Calculated properties

crystal  space group  method  result
Zn4Al4Mo3O16  P63mc  r2SCAN meta-GGA  heat of formation -2.40 eV/atom
Li3Au4Sn  Im-3m  DFT (PBEsol)  V/N 16.1 A^3/atom
LiAcMo3O8  #156  r2SCAN+U  heat of formation -2.32 eV/atom
K2Na(SCN)3  R3c  HSE06 hybrid DFT  calculated electronic band gap 5.51 eV